Calculated properties

RPBE//rev-vdW-DF2 gives the elementary step COH* → OH* + C* on Al₃Ta(110) with Al termination an activation energy from the adsorbed reactant of 0.52 eV.

RPBE//rev-vdW-DF2 predicts that the reaction cyclo[CH2CH2CH2CH2CH2]* → cyclo[CH2CH2CH2CH2CH]* + H* on Mo(321) (remark: the reactant is unbound in this method, so this means little) has an activation energy from the adsorbed reactant of 0.58 eV.